Calculated properties

Calculations on an H atom (of a hydroxyl; nearest O at 0.967 and 2.22 Å; its O has In at 2.15 Å (which has 5 O), In at 2.22 Å (5 O), In at 2.44 Å (6 O)) at interstitial H (charge -1; as a hydroxyl; nearest metals In at 2.5 Å, In at 2.5 Å, In at 2.6 Å, In at 2.8 Å and In at 2.8 Å) in In₂O₃ with an amorphous structure with r2SCAN (remark: such values missed their lab check, which had only other elements; a learned potential made the glass; it may ionize in a larger cell; metals trap two of the electrons, and in HSE06 such forms are almost never as stable as charge +1; includes a lasting rearrangement of the glass) yield a ²H quadrupolar coupling constant (C_Q) of 0.291 MHz and a ηQ of 0.02. Calculations on an H atom (of a hydroxyl; nearest O at 0.980 and 1.90 Å; its O has Ga at 1.89 Å (which has 4 O), Zn at 2.14 Å (4 O), Zn at 2.43 Å (4 O)) at interstitial H (charge -1; as a hydroxyl; nearest metals Ga at 2.3 Å, Ga at 2.4 Å, Ga at 2.7 Å, Zn at 2.7 Å and Zn at 2.7 Å) in InGaZnO₄ with an amorphous structure with LAK on r2SCAN geometries (remark: such values missed their lab check, which had only other elements; a learned potential made the glass; the structure isn't a minimum in HSE06; it may ionize in a larger cell; metals trap two of the electrons, and in HSE06 such forms are almost never as stable as charge +1; includes a lasting rearrangement of the glass) yield a ²H quadrupolar coupling constant (C_Q) of 0.250 MHz and a ηQ of 0.08. Calculations on an H atom (neighbours Zn at 1.65 Å (which has 3 O), In at 2.03 Å (5 O); nearest O at 2.57 and 2.77 Å) at interstitial H (charge -1; as H on metal; nearest metals Zn at 1.6 Å, In at 2.0 Å, In at 3.3 Å, Ga at 3.4 Å and In at 3.6 Å) in amorphous oxide with a metal composition of In:Ga:Zn = 2:2:1 with LAK on r2SCAN geometries (remark: such values missed their lab check, which had only other elements; a learned potential made the glass; usually not the lowest form at this charge; includes a lasting rearrangement of the glass) yield a ²H quadrupolar coupling constant (C_Q) of 0.068 MHz and a ηQ of 0.17. With HSE06 on r2SCAN geometries, we obtain for an H atom (of a hydroxyl; nearest O at 0.990 and 1.88 Å; its O has In at 2.26 Å (which has 6 O), In at 2.32 Å (5 O), In at 2.41 Å (6 O)) at interstitial H (charge +1; as a hydroxyl; nearest metals In at 2.6 Å, In at 2.7 Å, In at 2.9 Å, In at 3.0 Å and In at 3.2 Å) in amorphous In-Zn oxide (In:Zn = 5:1) (remark: such values missed their lab check, which had only other elements; a learned potential made the glass) a ²H quadrupolar coupling constant (C_Q) of 0.226 MHz and a ηQ of 0.09. Calculations on an H atom (of a hydroxyl; nearest O at 0.974 and 2.07 Å; its O has Zn at 2.01 Å (which has 4 O), Zn at 2.09 Å (5 O), In at 2.21 Å (6 O)) at interstitial H (charge +1; as a hydroxyl; nearest metals Zn at 2.3 Å, Zn at 2.5 Å, Zn at 2.5 Å, In at 2.6 Å and Ga at 2.7 Å) in amorphous oxide with a metal composition of In:Ga:Zn = 1:1:4 with HSE06 on r2SCAN geometries (remark: such values missed their lab check, which had only other elements; a learned potential made the glass) yield a ²H quadrupolar coupling constant (C_Q) of 0.273 MHz and a ηQ of 0.02. With LAK on r2SCAN geometries, we obtain for an H atom (of a hydroxyl; nearest O at 0.972 and 2.10 Å; its O has Ga at 1.95 Å (which has 5 O), In at 2.29 Å (5 O)) at interstitial H (charge -1; as a hydroxyl; nearest metals Ga at 2.4 Å, In at 2.5 Å, In at 2.8 Å, Ga at 2.9 Å and Ga at 3.0 Å) in amorphous In-Ga oxide (In:Ga = 1:2) (remark: such values missed their lab check, which had only other elements; a learned potential made the glass; it may ionize in a larger cell; metals trap two of the electrons, and in HSE06 such forms are almost never as stable as charge +1) a ²H quadrupolar coupling constant (C_Q) of 0.276 MHz and a ηQ of 0.04. Calculations on an H atom (neighbours Zn at 1.64 Å (which has 3 O), Zn at 1.85 Å (4 O); nearest O at 2.53 and 2.61 Å) at interstitial H (charge -1; as H on metal; nearest metals Zn at 1.6 Å, Zn at 1.9 Å, Zn at 2.6 Å, Ga at 2.8 Å and Zn at 3.2 Å) in amorphous oxide with a metal composition of In:Ga:Zn = 1:1:2 with LAK on r2SCAN geometries (remark: such values missed their lab check, which had only other elements; a learned potential made the glass; usually not the lowest form at this charge) yield a ²H quadrupolar coupling constant (C_Q) of 0.045 MHz and a ηQ of 0.74. With LAK on r2SCAN geometries, we obtain for an H atom (neighbours Ga at 1.60 Å (which has 3 O), Zn at 1.96 Å (4 O), Zn at 2.06 Å (4 O); nearest O at 2.53 and 2.63 Å) at interstitial H (charge -1; as H on metal; nearest metals Ga at 1.6 Å, Zn at 2.0 Å, Zn at 2.1 Å, Zn at 3.2 Å and Zn at 3.3 Å) in amorphous oxide with a metal composition of In:Ga:Zn = 1:3:6 (remark: such values missed their lab check, which had only other elements; a learned potential made the glass; usually not the lowest form at this charge) a ²H quadrupolar coupling constant (C_Q) of 0.076 MHz and a ηQ of 0.31. Calculations on an H atom (of a hydroxyl; nearest O at 1.033 and 1.43 Å; its O has Zn at 1.98 Å (which has 3 O), Zn at 2.05 Å (5 O), Ga at 2.26 Å (4 O)) at interstitial H (charge -1; as a hydroxyl; nearest metals Zn at 2.3 Å, Zn at 2.4 Å, Ga at 2.6 Å, Ga at 2.6 Å and Ga at 2.9 Å) in amorphous gallium zinc oxide with an atomic Ga:Zn ratio of 1:2 with r2SCAN (remark: such values missed their lab check, which had only other elements; a learned potential made the glass; metals trap two of the electrons, and in HSE06 such forms are almost never as stable as charge +1) yield a ²H quadrupolar coupling constant (C_Q) of 0.131 MHz and a ηQ of 0.05. Calculations on an H atom (neighbours Ga at 1.61 Å (which has 3 O), Zn at 1.96 Å (4 O); nearest O at 2.46 and 2.60 Å) at interstitial H (charge -1; as H on metal; nearest metals Ga at 1.6 Å, Zn at 2.0 Å, Zn at 2.8 Å, Zn at 2.9 Å and Zn at 3.1 Å) in amorphous gallium zinc oxide with an atomic Ga:Zn ratio of 1:5 with LAK on r2SCAN geometries (remark: such values missed their lab check, which had only other elements; a learned potential made the glass; usually not the lowest form at this charge; includes a lasting rearrangement of the glass) yield a ²H quadrupolar coupling constant (C_Q) of 0.077 MHz and a ηQ of 0.06. Calculations on an H atom (neighbours Zn at 1.60 Å (which has 3 O), Zn at 1.69 Å (3 O); nearest O at 2.65 and 2.76 Å) at an O vacancy holding one H (charge -1; as H on metal; the missing O was bonded to 1 In and 3 Zn; nearest metals In at 1.9 Å, Zn at 1.9 Å, Zn at 2.3 Å, Zn at 2.4 Å and Zn at 3.6 Å) in amorphous In-Zn oxide (In:Zn = 1:2) with r2SCAN (remark: such values missed their lab check, which had only other elements; a learned potential made the glass; it may ionize in a larger cell; metals trap two of the electrons, and in HSE06 such forms are almost never as stable as charge +1) yield a ²H quadrupolar coupling constant (C_Q) of 0.057 MHz and a ηQ of 0.77. Calculations on an H atom (of a hydroxyl; nearest O at 0.983 and 1.80 Å; its O has Ga at 1.95 Å (which has 5 O), In at 2.37 Å (4 O), In at 2.39 Å (6 O)) at interstitial H (charge -1; as a hydroxyl; nearest metals Ga at 2.5 Å, In at 2.7 Å, Ga at 2.8 Å, In at 3.1 Å and Ga at 3.3 Å) in amorphous indium gallium oxide with an atomic In:Ga ratio of 1:1 with HSE06 on r2SCAN geometries (remark: such values missed their lab check, which had only other elements; a learned potential made the glass; it may ionize in a larger cell; metals trap two of the electrons, and in HSE06 such forms are almost never as stable as charge +1; includes a lasting rearrangement of the glass) yield a ²H quadrupolar coupling constant (C_Q) of 0.241 MHz and a ηQ of 0.04. Calculations on an H atom (of a hydroxyl; nearest O at 1.007 and 1.64 Å; its O has Zn at 2.00 Å (which has 5 O), In at 2.18 Å (6 O), In at 2.25 Å (6 O)) at interstitial H (charge +1; as a hydroxyl; nearest metals Ga at 2.4 Å, In at 2.5 Å, Zn at 2.6 Å, In at 2.6 Å and Zn at 3.0 Å) in amorphous oxide with a metal composition of In:Ga:Zn = 2:1:1 with HSE06 on r2SCAN geometries (remark: such values missed their lab check, which had only other elements; a learned potential made the glass) yield a ²H quadrupolar coupling constant (C_Q) of 0.175 MHz and a ηQ of 0.05. Calculations on an H atom (neighbours Zn at 1.64 Å (which has 3 O), In at 1.95 Å (5 O); nearest O at 2.73 and 2.74 Å) at an O vacancy holding one H (charge +1; as H on metal; the missing O was bonded to 2 In and 1 Zn; nearest metals Zn at 1.8 Å, In at 2.1 Å, Zn at 2.7 Å, In at 2.7 Å and Zn at 2.9 Å) in amorphous indium zinc oxide with an atomic In:Zn ratio of 1:3 with HSE06 on r2SCAN geometries (remark: such values missed their lab check, which had only other elements; a learned potential made the glass; includes a lasting rearrangement of the glass) yield a ²H quadrupolar coupling constant (C_Q) of 0.078 MHz and a ηQ of 0.08. With LAK on r2SCAN geometries, we obtain for an H atom (of a hydroxyl; nearest O at 1.020 and 1.55 Å; its O has Ga at 1.85 Å (which has 4 O), In at 2.11 Å (5 O)) at interstitial H (charge +1; as a hydroxyl; nearest metals In at 2.4 Å, Ga at 2.5 Å, Ga at 2.6 Å, Ga at 2.8 Å and Ga at 3.0 Å) in amorphous oxide with a metal composition of In:Ga:Zn = 1:4:1 (remark: such values missed their lab check, which had only other elements; a learned potential made the glass) a ²H quadrupolar coupling constant (C_Q) of 0.146 MHz and a ηQ of 0.17. Calculations on an H atom (neighbours Ga at 1.62 Å (which has 3 O), Zn at 2.16 Å (5 O), Zn at 2.18 Å (4 O); nearest O at 2.56 and 2.59 Å) at an O vacancy holding one H (charge +1; as H on metal; the missing O was bonded to 1 Ga and 3 Zn; nearest metals Ga at 1.7 Å, Zn at 2.1 Å, Zn at 2.1 Å, Zn at 2.3 Å and Ga at 3.0 Å) in amorphous oxide with a metal composition of In:Ga:Zn = 1:3:2 with HSE06 on r2SCAN geometries (remark: such values missed their lab check, which had only other elements; a learned potential made the glass) yield a ²H quadrupolar coupling constant (C_Q) of 0.059 MHz and a ηQ of 0.11. Calculations on an H atom (neighbours In at 1.99 Å (which has 5 O), In at 2.08 Å (4 O); nearest O at 2.54 and 2.71 Å) at an O vacancy holding one H (charge +1; as H on metal; the missing O was bonded to 3 In; nearest metals In at 2.1 Å, In at 2.2 Å, In at 2.4 Å, In at 3.1 Å and In at 3.2 Å) in amorphous oxide with a metal composition of In:Ga:Zn = 4:2:3 with HSE06 on r2SCAN geometries (remark: such values missed their lab check, which had only other elements; a learned potential made the glass) yield a ²H quadrupolar coupling constant (C_Q) of 0.024 MHz and a ηQ of 0.83. With r2SCAN, we obtain for an H atom (neighbours Ga at 1.62 Å (which has 4 O), Ga at 2.04 Å (4 O), Ga at 2.18 Å (4 O); nearest O at 2.44 and 2.45 Å) at an O vacancy holding one H (charge +1; as H on metal; the missing O was bonded to 3 Ga; nearest metals Ga at 1.7 Å, Ga at 2.0 Å, Ga at 2.0 Å, Ga at 2.9 Å and Ga at 3.1 Å) in Ga₂O₃ with an amorphous structure (remark: such values missed their lab check, which had only other elements; a learned potential made the glass) a ²H quadrupolar coupling constant (C_Q) of 0.068 MHz and a ηQ of 0.34. With HSE06 on r2SCAN geometries, we obtain for an H atom (of a hydroxyl; nearest O at 0.985 and 1.81 Å; its O has In at 2.11 Å (which has 5 O), Zn at 2.12 Å (4 O), Zn at 2.42 Å (5 O)) at interstitial H (charge -1; as a hydroxyl; nearest metals Zn at 2.3 Å, Ga at 2.5 Å, In at 2.5 Å, Zn at 2.7 Å and Ga at 2.8 Å) in amorphous oxide with a metal composition of In:Ga:Zn = 4:1:1 (remark: such values missed their lab check, which had only other elements; a learned potential made the glass; it may ionize in a larger cell; metals trap two of the electrons, and in HSE06 such forms are almost never as stable as charge +1) a ²H quadrupolar coupling constant (C_Q) of 0.230 MHz and a ηQ of 0.06. With r2SCAN, we obtain for an H atom (neighbours Zn at 1.67 Å (which has 3 O), Zn at 1.77 Å (4 O); nearest O at 2.50 and 2.71 Å) at interstitial H (charge -1; as H on metal; nearest metals Zn at 1.7 Å, Zn at 1.8 Å, In at 2.6 Å, In at 2.9 Å and Ga at 3.0 Å) in amorphous oxide with a metal composition of In:Ga:Zn = 5:1:6 (remark: such values missed their lab check, which had only other elements; a learned potential made the glass; usually not the lowest form at this charge) a ²H quadrupolar coupling constant (C_Q) of 0.047 MHz and a ηQ of 0.61. Calculations on an H atom (of a hydroxyl; nearest O at 0.999 and 1.73 Å; its O has Ga at 1.91 Å (which has 4 O), Ga at 1.97 Å (5 O)) at interstitial H (charge +1; as a hydroxyl; nearest metals Ga at 2.3 Å, Ga at 2.4 Å, Ga at 2.5 Å, In at 3.1 Å and In at 3.2 Å) in amorphous indium gallium oxide with an atomic In:Ga ratio of 1:5 with LAK on r2SCAN geometries (remark: such values missed their lab check, which had only other elements; a learned potential made the glass) yield a ²H quadrupolar coupling constant (C_Q) of 0.195 MHz and a ηQ of 0.08. Calculations on an H atom (neighbours Ga at 1.58 Å (which has 3 O), Zn at 2.10 Å (4 O); nearest O at 2.49 and 2.69 Å) at an O vacancy holding one H (charge -1; as H on metal; the missing O was bonded to 2 Ga and 1 Zn; nearest metals Ga at 1.9 Å, Zn at 1.9 Å, Ga at 2.4 Å, Zn at 3.2 Å and Ga at 3.3 Å) in amorphous gallium zinc oxide with an atomic Ga:Zn ratio of 1:1 with HSE06 on r2SCAN geometries (remark: such values missed their lab check, which had only other elements; a learned potential made the glass; metals trap two of the electrons, and in HSE06 such forms are almost never as stable as charge +1) yield a ²H quadrupolar coupling constant (C_Q) of 0.078 MHz and a ηQ of 0.10. With HSE06 on r2SCAN geometries, we obtain for an H atom (neighbours Ga at 1.59 Å (which has 3 O); nearest O at 2.67 and 2.70 Å) at an O vacancy holding one H (charge +1; as H on metal; the missing O was bonded to 3 In and 1 Ga; nearest metals Ga at 1.8 Å, In at 2.3 Å, In at 2.4 Å, In at 2.8 Å and In at 3.7 Å) in amorphous indium gallium oxide with an atomic In:Ga ratio of 3:1 (remark: such values missed their lab check, which had only other elements; a learned potential made the glass) a ²H quadrupolar coupling constant (C_Q) of 0.074 MHz and a ηQ of 0.04. Calculations on an H atom (of a hydroxyl; nearest O at 0.985 and 1.81 Å; its O has Ga at 1.92 Å (which has 4 O), Zn at 2.01 Å (4 O), Zn at 2.18 Å (4 O)) at interstitial H (charge +1; as a hydroxyl; nearest metals Ga at 2.4 Å, Zn at 2.5 Å, Ga at 2.7 Å, Ga at 2.8 Å and Zn at 2.8 Å) in amorphous Ga-Zn oxide (Ga:Zn = 2:1) with LAK on r2SCAN geometries (remark: such values missed their lab check, which had only other elements; a learned potential made the glass) yield a ²H quadrupolar coupling constant (C_Q) of 0.232 MHz and a ηQ of 0.06.